Computed values

[rVV10] SiGeSe₂S₂ (space group No. 4), periodic 2/2 multilayer: mean electron effective mass = 0.75 electron masses
[r²SCAN] CdCuNiY (space group No. 160): formation energy = -0.20 eV per atom
[r²SCAN] Co₄Ir₂MoNb (space group No. 5), periodic 2/2 multilayer: density = 13.02 g/cm³, mean distance to the nearest neighbour = 2.553 Å, lattice constant a = 9.214 Å, lattice constant b = 5.253 Å, lattice constant c = 8.527 Å, β of the conventional cell = 90.01 °
[HSE06] MgCa₃C (space group No. 221): bulk modulus = 38 GPa
[HSE12] NiCo₃ (space group No. 123): calculated band gap = 0.00 eV
[HSE06] CuZrSiP (space group No. 129): calculated band gap = 0.00 eV
[OFR2] TaZrSeTe₃ (space group No. 156) (remark: doubtful: it includes the strain energy of another functional's geometry): formation energy = -0.79 eV per atom
[HSE06] PtCoMg₄Ba₂ (space group No. 12), periodic 2/2 multilayer (remark: doubtful: it includes the strain energy of another functional's geometry): formation energy = -0.29 eV per atom
[PET-OMAD-S (machine-learned potential)] Ga₂MgSe₄ (space group No. 111): elastic constant C44 = 22.39 GPa, highest zone-centre vibration of the computed cell = 297.3 cm⁻¹, Poisson's ratio (Hill average) = 0.288, longitudinal speed of sound in a polycrystal = 3.793 km/s, transverse speed of sound in a polycrystal = 2.071 km/s, elastic Debye temperature = 235.8 K
[PBEsol+DMFT] Fe6AlCd (space group P-4m2), 2 + 2 superlattice: largest lasting moment of a d shell in the paramagnet = 1.923 μB, largest instantaneous moment of a d shell = 2.377 μB
[vdW-DF3-opt1] La2AgAuIn6 (space group P4mm), 1 + 1 superlattice (remark: doubtful: differences from other cells or methods may come from unequal k-meshes, smearings or other settings): density of states within about 0.4 eV of the Fermi level = 0.350 states/eV per atom
[HSE06] WMnO₄ (space group No. 13) (remark: not the ground state): mean electron effective mass = 2.09 electron masses